Calculated properties

Formula, Space group, Case, Functional, Lowest Γ-point phonon frequency excluding acoustic modes (imaginary reported as negative) [1/cm]
SnZrSr2O6, "Pm, #6", -, r²SCAN, 56.79
Sr2CdI6, C2/m, -, r2SCAN+rVV10, 15.29
In4Cu3Ti, "P4/mmm, #123", -, GGA-PBEsol, 52.38
TiRuAl2, F-43m, -, B1WC, 198.5
TaB, Cmcm, +1.6% biaxial strain in the (001) plane, GGA-PBEsol, 160.8
Zn3PdRh2, "P4/mmm, #123", -, HSE12s, 102.5
Ge2Si3, R3m, -, GGA-PBEsol, 58.41
Bi2MgF8, "C2/m, #12", -, r²SCAN, 83.14